First-principles data

Hg4CdS5 (space group R3m, no. 160) by PET-MAD-S 1.6 (machine-learned potential) => ΔH_f -0.3 eV/atom
Sn2Ge2STe3 (space group R3m, no. 160) by SevenNet-0 (machine-learned potential) => elastic stiffness c44 9.11 GPa, Voigt-Reuss-Hill Poisson ratio ν_VRH 0.314, v_L (polycrystal) 2.770 km/s, aggregate shear-wave velocity V_S 1.444 km/s, Debye temperature from elastic constants 156.0 K
Ag2SrSnCl6 (space group R3, no. 146) by r2SCAN+SOC (remark: doubtful) => hole eff. mass (directional harmonic avg.) 1.738 m_e
beta-AgAlO2, -3.6% (001) biaxial strain, out-of-plane dimension fixed by PBEsol => strain energy 26.83 meV atom⁻¹, mean biaxial stress (tension positive) -10.28 GPa
NaMoAl2F6 (space group Fm-3m, no. 225) by HISS => m_e* 0.50 m_e
Mg2GeSiN4 (space group I-4, no. 82) by evGW0@r2SCAN => theoretical smallest direct gap 5.066 eV
BaCrNiAs2 (space group I-4m2, no. 119) by PBEsol => lowest Γ-point phonon frequency excluding acoustic modes (imaginary reported as negative) 90.17 cm⁻¹
Sc6Bi4SeS (space group C2/m, no. 12) by PBEsol => v_L (polycrystal) 4.159 km/s, aggregate shear-wave velocity V_S 2.317 km/s, Debye temperature from elastic constants 268.1 K